Task: estimate the r²SCAN result for YMgSi3 [Cmcm].
Answer: electronic density of states at the Fermi level N(E_F) 0.41 per eV per atom

Task: estimate the r²SCAN result for ordered Hf₂.₅Zr₀.₅Ru₂ [P4/mmm, tetragonal].
Answer: interband ε_2 at 0.5 eV 61, interband ε_2 at 0.75 eV 39, interband ε_2 at 1 eV 36, interband ε_2 at 1.25 eV 30, interband ε_2 at 1.5 eV 27 and interband ε_2 at 2 eV 23

Q: What does r²SCAN+rVV10 give for CsPbYBr₆ [P312, trigonal]?
A: The electron effective mass in the ab plane is 2.2 m_e and the electron effective mass along [001] is 5.7 m_e.

Q: What does r²SCAN+rVV10 give for Sr2Sb2Te [I4/mmm]?
A: The mean Bader basin volume V_Bader of Sr is 21.0 Å3, the mean Bader basin volume V_Bader of Sb is 35.9 Å3 and the mean Bader basin volume V_Bader of Te is 51.9 Å3.

Q: What does r²SCAN + SOC give for Mn3SiN [Cmcm]?
A: The magnetocrystalline anisotropy constant is 0.86 MJ/m³ and the anisotropy energy E_ani is 0.10 meV per magnetic atom.

Task: estimate the r²SCAN result for ZrNiIn₅ [P4/mmm, tetragonal].
Answer: interband ε_2 averaged over 800–2500 nm 34

Task: estimate the r²SCAN result for Ta3PtN [P21/m].
Answer: interband ε_2 at 0.5 eV 72, interband ε_2 at 0.75 eV 46, interband ε_2 at 1 eV 32, interband ε_2 at 1.25 eV 26, interband ε_2 at 1.5 eV 27 and interband ε_2 at 2 eV 20

Q: What does r²SCAN give for Sr₄Pd₂Ag [Cm, monoclinic]?
A: The 4d-projected local density of states at the Fermi level per eV per strontium atom is 0.41, the 4d-projected local density of states at the Fermi level per eV per palladium atom is 0.060 and the 4d-projected local density of states at the Fermi level per eV per silver atom is 0.016.

Q: What does r²SCAN+U give for Cs₂KU₂O₇ [Cmcm, orthorhombic]?
A: The potassium electric field gradient (V_zz) is -0.36 ×10²¹ V/m², the K quadrupolar asymmetry parameter η_Q is 0.00, the absolute value of eQV_zz/h at the potassium nucleus is 0.527 MHz and the K NQR frequency ν_NQR (highest line) is 0.263 MHz.

Q: What does r²SCAN give for CdC2O4 [P21/c]?
A: The density of states effective mass for electrons is 7.3 m_e, the conduction-band effective DOS at 300 K is 5e+20 per cm³, the gap to the next-higher conduction band is 0.00 eV, the effective mass of holes is 2.0 m_e, the effective hole mass for density of states calculations is 7.8 m_e and the hole effective density of states (Nv) at 300 K is 5.5e+20 per cm³.

Q: What does r²SCAN give for FeNi2Au [I4/mmm]?
A: The interband ε_2 at 0.5 eV is 52, the interband ε_2 at 0.75 eV is 29, the interband ε_2 at 1 eV is 26, the interband ε_2 at 1.25 eV is 29, the interband ε_2 at 1.5 eV is 36 and the interband ε_2 at 2 eV is 25.

Q: What does r²SCAN give for K₄RhO₄ [C2/m, monoclinic]?
A: The cell volume per atom is 18.6 Å3/atom.

Q: What does r²SCAN give for ordered Mg₀.₂₅Zn₀.₇₅Zr [P4/mmm, tetragonal]?
A: The interband ε_2 at 0.5 eV is 59, the interband ε_2 at 0.75 eV is 38, the interband ε_2 at 1 eV is 28, the interband ε_2 at 1.25 eV is 24, the interband ε_2 at 1.5 eV is 23 and the interband ε_2 at 2 eV is 27.

Task: estimate the r²SCAN+rVV10 result for LaSb₃Te₆ [P2₁/m, monoclinic].
Answer: E_form -0.55 eV atom⁻¹

Q: What does r²SCAN give for BaTi₄N₆ [Cmcm, orthorhombic]?
A: The mean Bader basin volume V_Bader of Ba is 18.9 Å3, the mean Bader basin volume V_Bader of Ti is 7.7 Å3 and the mean Bader basin volume V_Bader of N is 12.7 Å3.

Q: What does r²SCAN+U give for Ge₂VO₆ [C2/c, monoclinic]?
A: The absolute difference between majority- and minority-spin VBM energies is 1.59 eV and the opposite-spin CBM relative to the overall CBM is 0.74 eV.

Task: estimate the r²SCAN result for ZrNiAuAl [P6̄m2, hexagonal].
Answer: bulk resistivity times mean free path along the axis where the product is largest 38.9 ×10⁻¹⁶ Ω m²

Task: estimate the r²SCAN+rVV10 result for NaAlTeS [Cc, monoclinic].
Answer: mean Bader effective charge Q_B of Na 0.86 e, mean Bader effective charge Q_B of Al 2.20 e, mean Bader effective charge Q_B of Te -1.45 e and mean Bader effective charge Q_B of S -1.61 e

Task: estimate the r²SCAN result for TaCuSi₂ [P4/nmm, tetragonal].
Answer: bulk resistivity times mean free path along the axis where the product is largest 43.0 ×10⁻¹⁶ Ω m²

Task: estimate the r²SCAN result for Zr₂AlN MAX phase.
Answer: zirconium electric field gradient (V_zz) 2.89 ×10²¹ V/m², Zr quadrupolar asymmetry parameter η_Q 0.00, absolute value of eQV_zz/h at the zirconium nucleus 12.3 MHz, Zr NQR frequency ν_NQR (highest line) 3.69 MHz, aluminum electric field gradient (V_zz) -4.90 ×10²¹ V/m² and Al quadrupolar asymmetry parameter η_Q 0.00

Task: estimate the r²SCAN result for V12CoGa3 [Pmmm].
Answer: E_form -0.21 eV atom⁻¹

Task: estimate the r²SCAN result for CaPbCdO₂Cl₂ [Cm, monoclinic].
Answer: r2SCAN E_g w/o SOC 3.39 eV

Task: estimate the r²SCAN result for K2Zn(NH2)4 [P21/c].
Answer: zinc electric field gradient (V_zz) -2.24 ×10²¹ V/m², Zn quadrupolar asymmetry parameter η_Q 0.48, absolute value of eQV_zz/h at the zinc nucleus 6.60 MHz and Zn NQR frequency ν_NQR (highest line) 1.90 MHz

Task: estimate the r²SCAN result for RuRh₂Ga₄ [I4/mmm, tetragonal].
Answer: interband ε_2 at 3 eV 11 and interband ε_2 at 5 eV 5.6

Task: estimate the r²SCAN result for CuPtSbS₃ [P2₁2₁2₁, orthorhombic].
Answer: Cu 3d electron count per atom (filled states) 9.7, VBM-referenced center of mass of the occupied Cu 3d partial DOS -2.05 eV, Pt 5d electron count per atom (filled states) 8.6, VBM-referenced center of mass of the occupied Pt 5d partial DOS -3.43 eV, Sb 5s electron count per atom (filled states) 1.9 and VBM-referenced center of mass of the occupied Sb 5s partial DOS -8.76 eV

Task: estimate the r²SCAN result for L21 Fe₂TaGa.
Answer: volume-specific absorption cross-section σ_abs/V of a small sphere in H₂O (400–700 nm) 10 μm²/μm³ and volume-specific absorption cross-section σ_abs/V of a small sphere in H₂O (700–1350 nm) 4.9 μm²/μm³

Task: estimate the r²SCAN result for Sc₆TiIn₅ [Cmmm, orthorhombic].
Answer: total magnetic moment per atom 0.30 μ_B/atom

Task: estimate the HSE result for Am₅V₂O₁₂ [C2/m, monoclinic].
Answer: calculated single-spin-channel band gap 2.80 eV

Q: What does HSE give for TlSmMo₂O₈ [P4/nnc, tetragonal] (remark: 4f levels left out)?
A: The calculated energy band gap is 4.56 eV.

Q: What does r²SCAN give for CaCo₂PtSi₂ [Imma, orthorhombic]?
A: The mean Bader basin volume V_Bader of Ca is 12.5 Å3, the mean Bader basin volume V_Bader of Co is 13.8 Å3, the mean Bader basin volume V_Bader of Pt is 22.5 Å3 and the mean Bader basin volume V_Bader of Si is 11.9 Å3.

Task: estimate the r²SCAN+U result for Mg₁₄TiVO₁₆ [Pmmm, orthorhombic].
Answer: hydrostatic pressure coefficient of the energy gap 37.6 meV/GPa, calculated dE_g/d ln V -6.29 eV, d ln M/d ln V 0.14 and B 167 GPa

Task: estimate the r²SCAN+rVV10 result for Nb₂PtTe₆ [C2/m, monoclinic].
Answer: ε_1 at 633 nm 11 and Im(ε) at 633 nm 12